Computed values

* monoclinic ScAlN₂ in C2/m, no. 12: GGA-PBEsol V/N 9.9 A^3/atom
* In5N2P2As in R3m, +2.4% biaxial strain in the (0001) plane: PET-MAD-S 1.6 (machine-learned potential) frequency of the lowest Γ-point optical mode (negative values denote imaginary frequencies) 34.98 cm⁻¹